First-principles data

[PBE+D3(BJ)] Hf2ZrSe4Te2 in C2/m, monoclinic: cell length a = 14.33 Å, b lattice parameter = 3.770 Å, c = 9.011 Å, mass per unit volume = 7.238 g/cm³, average nearest-neighbor distance ⟨dNN⟩ = 2.708 Å, angle between the a and c axes of the conventional cell = 106.1 deg
[DFT (LDA)] ordered W0.5Mo0.5O3 in Pmn21, orthorhombic, atomically thin sheet, 2-layer slab: average electron effective mass = 0.50 m0
[rev-vdW-DF2] Ni3Cl5Br in Cm, monoclinic, atomically thin sheet, 2-layer slab: maximum local spin moment = 1.424 μ_B
[HSE03] In3AsSb2 in Imm2, orthorhombic (remark: doubtful: the step to a band edge, which was taken from another method's bands, may not hold here): calculated band gap = 0.0 eV